First-principles data

Compound	Space group	System	Theory	Remark	Result	experimental value
SbNTe	P21/c	-	DD-RSH-CAM+SOC	-	theoretical band gap 1.09 eV	-
Li4Zn4AsP3	Cm	-	vdW-DF2	-	mean electron mass 0.06 m_e	-
Ag3TiF7	R3m	+1% uniaxial strain along [11-20]	DFT (PBEsol)	-	energy relative to the unstrained cell 0.134 meV/atom; uniaxial stress, positive in tension 0.317 GPa	-
YVOSe2	C2/m	-	AM05	doubtful: it includes the strain energy of another functional's geometry	energy of formation -1.88 eV/atom	-
CdZnAl4O8	F-43m	-	TASK	-	mean electron mass 0.39 m_e	-
chalcopyrite magnesium silicon nitride	-	at 20 GPa	DFT-LDA	-	theoretical band gap 3.66 eV	MgSiN2 (Pna21) at ambient pressure: band gap 5.6 eV (X-ray emission and absorption)
Bi5SbWO12	P1	+3% biaxial strain in the (010) plane	DFT (PBEsol)	-	energy relative to the unstrained cell 10.21 meV/atom; mean in-plane stress, positive in tension 3.334 GPa	-
ω-Nb	P6/mmm	-1.5% uniaxial strain along [1-100]	PET-OMAD-S (machine-learned potential)	-	energy relative to the unstrained cell 1.582 meV/atom; uniaxial stress, positive in tension -1.902 GPa	-